Calculated properties

Q: What does DFT-PBEsol give for a neutral native Zr interstitial in monoclinic zirconium oxide (space group P2$_1$/c) (24-site supercell, μ_Zr at the Zr-rich limit) (remark: doubtful: it includes the strain energy of another functional's geometry)?
A: The defect formation energy is 3.16 eV.

Q: What does MACE-MPA-0 (machine-learned potential) give for a neutral Li interstitial in In3AlO6 (space group R3) (40-atom cell, from the pure elements)?
A: The defect formation energy is -0.67 eV.

Task: estimate the SevenNet-l3i5 (machine-learned potential) result for a neutral vacancy on the Sn sublattice (site 1 of 2) in SnSi$_2$Ge$_3$ (space group P3m1) (pure-element reservoirs, 36-atom supercell).
Answer: defect formation energy 1.17 eV

Task: estimate the DFT-PBEsol result for a neutral Al vacancy in B20 AlPt (space group P213) (32-atom cell, Pt-rich).
Answer: defect formation energy 1.16 eV

Task: estimate the PET-OMat-S (machine-learned potential) result for a neutral S-on-P antisite in Au$_3$PS$_3$ (space group R3c) (pure-element reservoirs, 28-atom supercell).
Answer: defect formation energy 1.33 eV

Task: estimate the SevenNet-l3i5 (machine-learned potential) result for a neutral vacancy on the Ti sublattice (site 1 of 2) in Ti$_3$CN$_2$ (space group Immm) (pure-element reservoirs, 30-atom supercell).
Answer: defect formation energy 4.89 eV

Q: What does DFT-r2SCAN give for a neutral S vacancy in ZrSiS (space group P4/nmm) (24-atom cell, from the pure elements)?
A: The defect formation energy is 3.79 eV.

Q: What does DFT (LDA) give for a neutral vacancy on the Ru sublattice in RuMoV$_2$ (space group Fm$\bar{3}$m) (pure-element reservoirs, 32-atom supercell) (remark: doubtful: it includes the strain energy of another functional's geometry)?
A: The defect formation energy is 3.92 eV.

Q: What does SevenNet-0 (machine-learned potential) give for a neutral vacancy on the Sr sublattice in RuZrSr$_2$O$_6$ (space group I4/m) (pure-element reservoirs, 30-atom supercell)?
A: The defect formation energy is 5.18 eV.

Q: What does MACE-MPA-0 (machine-learned potential) give for a neutral As vacancy in Li6SbAs (space group R-3m) (32-atom cell, from the pure elements)?
A: The defect formation energy is 3.54 eV.

Task: estimate the DFT-r2SCAN result for a neutral vacancy on the Zr sublattice in ZrBe$_5$ (space group P6/mmm) (54-site supercell, μ_Zr at the Zr-rich limit) (remark: doubtful).
Answer: defect formation energy 4.32 eV

Q: What does DFT-PBEsol give for a neutral Cu-on-Ru antisite in AgCuRu (space group I4mm) (pure-element reservoirs, 27-atom supercell)?
A: The defect formation energy is -0.85 eV.

Q: What does AM05 give for a neutral vacancy on the O sublattice (next to 1 Ge and 2 Sn) in ordered Sn$_{0.5}$Ge$_{0.25}$Si$_{0.25}$O$_2$ (space group Cmmm) (pure-element reservoirs, 24-atom supercell) (remark: doubtful: it includes the strain energy of another functional's geometry)?
A: The defect formation energy is 3.49 eV.

Q: What does DFT-PBEsol give for a neutral Hf-on-Mg antisite (6-fold site) in ordered Mg$_2$Hf$_{0.5}$Zr$_{0.5}$O$_4$ (space group C2/m) (pure-element reservoirs, 28-atom supercell)?
A: The defect formation energy is 1.41 eV.

Q: What does DFT-PBEsol give for a neutral C-on-Si antisite in 2H-SiC (space group P63mc) (48-atom cell, C-rich) (remark: doubtful: it includes the strain energy of another functional's geometry)?
A: The defect formation energy is 2.89 eV.

Q: What does DFT-PBE give for a neutral H interstitial in Ge13Si3 (space group Cm) (32-atom cell, Ge-rich)?
A: The defect formation energy is 1.11 eV.

Task: estimate the DFT (LDA) result for a neutral native Al interstitial in Al$_5$Sb$_4$Bi (space group I$\bar{4}$m2) (pure-element reservoirs, 50-atom supercell) (remark: doubtful: it includes the strain energy of another functional's geometry).
Answer: defect formation energy 1.51 eV

Q: What does DFT-PBE give for a neutral Co-on-Ta antisite in half-Heusler CoTaSb (pure-element reservoirs, 24-atom supercell)?
A: The defect formation energy is -1.13 eV.

Task: estimate the PBE+D3(BJ) result for a neutral Se-on-Te antisite (site 3 of 3) in ordered MoSSe$_{0.25}$Te$_{0.75}$ (space group Pm) (pure-element reservoirs, 24-atom supercell).
Answer: defect formation energy -0.62 eV

Q: What does rSCAN give for a neutral vacancy on the Te sublattice (site 2 of 5) in ordered Hg$_{0.8}$Zn$_{0.2}$Te (space group Cm) (pure-element reservoirs, 30-atom supercell) (remark: doubtful: it includes the strain energy of another functional's geometry)?
A: The defect formation energy is 1.72 eV.

Task: estimate the MACE-MPA-0 (machine-learned potential) result for a neutral native Pt interstitial in platinum (pure-element reservoirs, 27-atom supercell).
Answer: defect formation energy 7.87 eV

Task: estimate the DFT-r2SCAN result for a neutral vacancy on the Zn sublattice in ZnMg$_2$O$_3$ (space group P$\bar{3}$m1) (pure-element reservoirs, 24-atom supercell).
Answer: defect formation energy 6.03 eV

Task: estimate the DFT-PBE result for a neutral Sb-on-S antisite (next to 2 Bi and 1 Sb) in a sheet of BiSb$_3$S$_3$Te$_3$ (pure-element reservoirs, 20-atom supercell).
Answer: defect formation energy 1.14 eV

Task: estimate the AM05 result for a neutral Mo-on-Te antisite in MoSTe (space group P$\bar{3}$m1) (+3% biaxial strain in the (0001) plane of the ordered structure, 24-atom supercell, referenced to the pure elements) (remark: doubtful: it includes the strain energy of another functional's geometry).
Answer: defect formation energy 4.38 eV